When KLiTe (P4/nmm) is calculated with DFT-r2SCAN, the E<sub>form</sub> is -1.27 eV per atom.
When Mg<sub>3</sub>V<sub>4</sub>(PO<sub>4</sub>)<sub>6</sub> (P-1) is calculated with r2SCAN+U, the density is 3.45 g/cc and the energy above the lowest-energy combination of other phases is -5 meV/atom.
We ran isotropic Eliashberg theory in PBEsol on KCo<sub>2</sub>P<sub>2</sub> (I4/mmm) and found that its superconducting transition temperature from isotropic Eliashberg theory is 0.0 K.
We ran DFT-r2SCAN on a (321)-oriented surface of Th3P4-type hafnium(IV) nitride and found that its surface formation energy is 2.10 J m⁻².
When the (001) surface of Mg2HgZn2Se5 (I-4m2) is calculated with r2SCAN+rVV10 (remark: may be polar), the surface formation energy is 1.48 J m⁻².
When La<sub>3</sub>YO<sub>6</sub> (R-3) is calculated with DFT-HSE06 (remark: without LO-TO splitting), the ω<sub>max</sub>(Γ) is 563 cm⁻¹.
When Zr<sub>6</sub>FeSn<sub>2</sub> (P-62m) is calculated with r2SCAN, with independent particles, the 193 nm k value of the film is 2.19, the index of refraction of the film at 193 nm is 1.60 and the thickness for OD 3 at 193 nm is 49 nm.
When Sr<sub>2</sub>InGe (P2<sub>1</sub>/m) is calculated with r2SCAN+rVV10, the E<sub>form</sub> is -0.65 eV per atom.